Simulation summary

We ran HISS on O_i in amorphous InGaZnO4 generated with a cooling rate of 3 K/ps (at a site where it rests at charge 0 as a peroxide ion, with O bonded to Zn at 2.08 Å, Ga at 2.20 Å, Zn at 2.21 Å, and O bonded to Ga at 1.93 Å, In at 2.20 Å) (remark: a learned potential made the glass; not checked against measurements, and a related check on crystals missed; one site in one model) and found that its transition level below conduction band (0/-2) is 1.06 eV and its transition level above valence band (0/-2) is 2.33 eV.